| Formula | Method | Remark | Average DOS within approximately ±0.2 eV of the Fermi level [states/eV per atom] | Spin polarization near the Fermi level [%] |
|---|---|---|---|---|
| full-Heusler Co$_2$FeAl | PBEsol | doubtful | 0.279 | 56.82 |